MnCd (#221)
functional: MACE-MPA-0 (machine-learned potential)
remark: not the ground state
average volume per atom: 17.6 Å3/atom

Ge2SbBiTe5 (#156)
functional: LDA
average electron effective mass: 0.12 m₀